DFT results

amorphous In-Ga-Zn-O (In:Ga:Zn = 3:1:1), In atom (neighbours O at 2.05, 2.12, 2.14, 2.17, 2.23 and 2.63 Å; nearest metal In at 3.13 Å; 2.89 Å from the defect) at interstitial H (charge +1; as a hydroxyl; nearest metals In at 2.3 Å, In at 2.6 Å, In at 2.7 Å, In at 2.9 Å and In at 3.3 Å)
functional: r²SCAN
remark: not checked against measurements; a learned potential made the glass; includes a lasting rearrangement of the glass; without the cell's charged background, about 0.2 eV higher per unit of positive charge; with the core hole its sign may differ
initial-state In 1s core-level binding energy shift relative to the In average in the defect-free film: -0.45 eV
initial-state indium 1s core-electron binding energy minus that of the same atom without the defect: -0.41 eV

amorphous oxide of In and Ga in the atomic ratio 3:1, In atom (bonded to 6 O; 3.83 Å from the defect) at an O vacancy (charge +2; the missing O was bonded to 2 In and 1 Ga; nearest metals Ga at 2.3 Å, In at 2.5 Å, In at 2.5 Å, Ga at 2.6 Å and In at 2.9 Å)
functional: r²SCAN
remark: not checked against measurements; a learned potential made the glass; without the cell's charged background, about 0.2 eV higher per unit of positive charge; with the core hole its sign may differ
initial-state In 1s core-level binding energy shift relative to the In average in the defect-free film: 0.31 eV
initial-state indium 1s core-electron binding energy minus that of the same atom without the defect: 0.26 eV

amorphous oxide of In and Zn in the atomic ratio 2:1, In atom (bonded to 5 O; 3.47 Å from the defect) at two interstitial H from a split H2 (charge 0; as one H on metal and a hydroxyl; the metals nearest to either H are Zn at 1.6 Å, Zn at 1.7 Å, In at 2.6 Å, Zn at 2.6 Å and In at 2.6 Å)
functional: r²SCAN
remark: not checked against measurements; a learned potential made the glass; with the core hole its sign may differ
initial-state In 1s core-level binding energy shift relative to the In average in the defect-free film: 0.02 eV
initial-state indium 1s core-electron binding energy minus that of the same atom without the defect: -0.01 eV